First-principles data

When Ga2 Nb1 V2 (P4/mbm, tetragonal) is calculated with PET-OMat-S (machine-learned potential), the cell volume per atom is 15.2 Å³ per atom.

We ran BEEF-vdW on Na3 Se4 V1 (Imm2, orthorhombic) (lattice fixed to that of Ag3VSe4) and found that its net magnetization is 0.00 Bohr magnetons per atom.

We ran r2SCAN on Sb3 Sn1 (Pmm2, orthorhombic) and found that its computed electronic band gap is 0.00 eV.

When Co1 V7 (I4/mmm, tetragonal) is calculated with MACE-MPA-0 (machine-learned potential), the bulk elastic modulus is 205 GPa.

We ran HSE06 on β-Mn2V2O7 (C2/m, monoclinic) (-0.8% (001) biaxial strain) and found that its net magnetization is 0.91 Bohr magnetons per atom.

When Hf2 S7 Se1 Zr2 (Cm, monoclinic) (at a pressure of 4 GPa) is calculated with HSE06, the computed electronic band gap is 0.88 eV.

When La2S2Te (I4/mmm) is calculated with HSE06, the computed minimum direct energy gap is 1.900 eV.

When Al4 Co2 Ir1 (R-3m, rhombohedral) is calculated with WC, the DOS within ~0.2 eV of EF is 0.602 states/eV per atom.

When Ga3 Ge2 O14 Sr3 Ta1 (P321, trigonal) (+1% (0001) biaxial strain) is calculated with HSE06, the a-axis length is 8.502 angstrom, the unit-cell edge length c is 5.081 angstrom, the D_calc is 5.337 g cm⁻³, the avg. NN distance rNN is 1.893 angstrom, the shortest Ge–X distance (X in the first shell) is 1.711 angstrom and the longest Ge–neighbour distance in the first coordination sphere is 1.768 angstrom.

We ran PBEsol on Mg6 Se5 Te1 (C2/m, monoclinic) and found that its heat of formation is -1.17 eV per atom.

As measured, S2 Zr1 (P-3m1) has a formation enthalpy of -138 kcal/mol (298 K). When S2 Zr1 (R-3m, rhombohedral) is calculated with r2SCAN+rVV10 (remark: doubtful: it includes the strain energy of another functional's geometry), the heat of formation is -1.86 eV per atom.

We ran r2SCAN on Al2 Co2 Sn1 (P-3m1, trigonal) and found that its DOS within ~0.2 eV of EF is 0.669 states/eV per atom.